Calculated properties

Q: What does transition-state theory on rev-vdW-DF2//r2SCAN+rVV10 (no better than guessing on published processes) give for the initial uptake of HfCl4 after the inhibitor thiophene (100 Pa; a layer with a one-molecule gap in each cell wherever it stays) on bare W(110) as against amorphous SiO2 with 4.1 × 10¹⁴ OH/cm² (gas-phase precursor at a pressure of 10 Pa) (remark: this method missed its lab check on sticking probabilities; first steps on ideal surfaces, not a film's selectivity; one patch of a glass that a learned potential made; the slab has a lower form; this approach missed its lab check on selectivity; uptake on W(110) may be too high)?
A: The log10 of the W(110)/SiO2 uptake rate ratio at 150 °C is 0.1 and the log10 of the W(110)/SiO2 uptake rate ratio at 250 °C is 0.4.